According to r²SCAN, a free-standing 0.71 nm thick (111) film of Ag (Fm-3m) (3 atomic layers, with 6.9 O atoms/nm² adsorbed in an ordered layer on the top face) (remark: not checked against measurements; magnetic here, unlike the bulk, perhaps spuriously) has an E_ads per O atom (vs. ½ O2, negative = exothermic, ZPE excluded) of -0.06 eV.
According to r2SCAN with a full core hole, an O atom (neighbours Zn at 1.99 Å (which has 4 O), Zn at 2.02 Å (4 O), Zn at 2.02 Å (4 O), In at 2.21 Å (5 O); 2.44 Å from the defect) at an O vacancy (charge +2; the missing O was bonded to 2 In and 2 Zn; nearest metals Zn at 2.0 Å, In at 2.4 Å, Zn at 2.6 Å, In at 2.9 Å and Zn at 3.3 Å) in amorphous In-Zn-O with In:Zn = 1:5 (broadening width 1 eV, energies corrected to reproduce the experimental peak in ZnO) (remark: not checked against measurements; a learned potential made the glass) has an O K-edge XANES peak height (absolute cross section, peak 1 of 4) of 0.68 Mb, an absolute height of the 2nd of 4 peaks in the oxygen K-edge absorption spectrum of 0.81 Mb, an O K-edge NEXAFS cross section at the 3rd of 4 maxima of 0.72 Mb and a σ_peak (O K-edge, peak 4 of 4) of 0.44 Mb.
At the rev-vdW-DF2 level, the reaction SiH2I2* → SiHI2* + H* on Si-terminated PtSi(011) (axes b < a < c) precovered with 3.8 CH3 per nm² (1.58 nm² cell) (remark: not checked against measurements) shows a reaction energy E_rxn, non-interacting separate adsorbates of -1.37 eV.
At the HSE level, an As vacancy in the interface region of Al2O3 on As-terminated GaAs(001) (9.4 Å into the GaAs from interface 1, the upper As-terminated (001) face of GaAs against Al2O3, at a site bonded to 4 Ga) (remark: one site in one model; the defect moves or rebonds away from this site; not converged with the cell's size; this method missed its lab check) shows an effective Hubbard correlation energy U of the defect at charge -1 of 0.57 eV and an effective Hubbard correlation energy U of the defect at charge -2 of -0.53 eV.
According to HSE06-D3(BJ)//r2SCAN+rVV10, the etch step (*Ge)(*GeH)2Ge• + COF2(g) → (*Ge)(*GeH)2GeF + COF(g) (the dangling bond taking F from COF2) on H-Ge(110) surface with each top Ge atom singly terminated (cell area 1.36 nm²) (remark: its k-points omit Γ, so the gap may be too wide) has a slab LUMO energy vs. vacuum after reaction, with any gas-phase product removed of -2.88 eV.
According to r2SCAN+rVV10, a surface In atom (bonded to 3 As, and to Cl of the adsorbate; 0.5 Å below the adsorbate-free surface's top heavy atom) beside intact adsorbed HfCl4 on clean In0.5Ga0.5As(110) slab (0.69 nm⁻² coverage) (remark: the alloy is an ordered stand-in) has a minimum In–As bond length of 2.59 Å, a d_max(In–As) of 2.63 Å and a surface–adsorbate In–Cl bond length of 2.83 Å.
According to HSE, the Si_2O≡Si• dangling bond with added OH, near the Al2O3/Si(001) interface (depth 0.6 Å in the Si, upper (001) face against Al2O3, interface 1) (remark: one site in one model) has a net magnetic moment (spin only) in charge state 0 of 0.00 Bohr magnetons.
At the GGA-PBEsol level, a rutile cell of 16 TiO2 formula units in which 2 Sc and 1 Mo occupy Ti sites (Cm symmetry, lowest in energy of the configurations tested, zero-stress cell, axes as in ideal rutile (a ≤ b), single domain at constant strain and 0 K) (remark: the same calculation in r2SCAN+rVV10 missed its lab check; the rutile cell can't hold a distortion that may lower it; a very soft mode makes the permittivity uncertain along one axis; functionals disagree over twofold along one direction; functionals give different space groups; the cell is polar, so this may be a frozen ferroelectric's response; undoped rutile TiO2 comes out much too soft) shows a smallest principal component of the static permittivity tensor of 89.8, a second-largest principal static dielectric constant of 1130 and a largest principal static dielectric constant of 1750.
According to r²SCAN, a PKA on the B sublattice of BN (hexagonal BN structure, bonded to 3 N, 192-atom cell at 0 K, at r2SCAN+rVV10's lattice, kicked about 3° off [0001], 88° from pointing at a bonded neighbour, on a line that passes 0.2 Å from the N atom 3.2 Å ahead, one trajectory after a recoil of 39.1 eV) (remark: not checked against measurements) has a stored energy of the relaxed damage of 9.33 eV.
At the r2SCAN with HSE06 band edges level, Ni_Mg in cubic MgZn7Se8 (F-43m) (ordered alloy, at the chemical-potential limit that minimizes the defect formation energy, μ_Ni = -0.33 eV and μ_Mg = -2.55 eV referenced to the elements) (remark: not checked against measurements) shows a ΔE_f(q = +2) with the Fermi energy at the VBM of 0.46 eV, a ΔE_f(q = +1) with the Fermi energy at the VBM of -0.06 eV, a ΔE_f(q = 0) with the Fermi energy at the VBM of 0.35 eV, a ΔE_f(q = -1) with the Fermi energy at the VBM of 2.32 eV, a ΔE_f(q = -2) with the Fermi energy at the VBM of 5.61 eV and a midgap formation energy of 0.35 eV.
At the r²SCAN level, Cl diffusion along the coherent interface of Rh(111) with Ru(0001) (CSL-type match of 1:1 surface cells, in-plane rotation 0°, Ru strain -0.6% and -0.6%) (remark: this method missed its lab check; an idealized interface) shows an E_segr vs the solute in its ground-state site in bulk Rh (<0 = bound) of -0.12 eV.
At the HSE06 on r2SCAN geometries level, a Ga atom (bonded to 5 O; 3.28 Å from the defect) at an O vacancy (charge +2; the missing O was bonded to 1 In and 2 Ga; nearest metals Ga at 1.7 Å, Ga at 2.3 Å, In at 2.5 Å, Ga at 3.0 Å and Ga at 3.2 Å) in amorphous In-Ga-O with In:Ga = 1:5 (remark: such values missed their lab check; a learned potential made the glass) shows a quadrupole interaction constant C_Q of the ⁷¹Ga nucleus of 16.4 MHz.